amorphous InGaZnO4 of low density (5.24 g/cm³), O atom (bonded to 2 In, 1 Ga and 1 Zn; 3.39 Å from the defect) at an O vacancy holding one H (charge -1; as H on metal; the missing O was bonded to 1 In, 1 Ga and 1 Zn; nearest metals Zn at 1.6 Å, Ga at 2.1 Å, In at 2.7 Å, In at 3.6 Å and In at 3.7 Å) by r²SCAN (remark: such values missed their lab check; a learned potential made the glass; metals trap two of the electrons, and in HSE06 such forms are almost never as stable as charge +1; includes a lasting rearrangement of the glass) → ¹⁷O QCC (C_Q) 2.31 MHz, EFG tensor asymmetry 0.53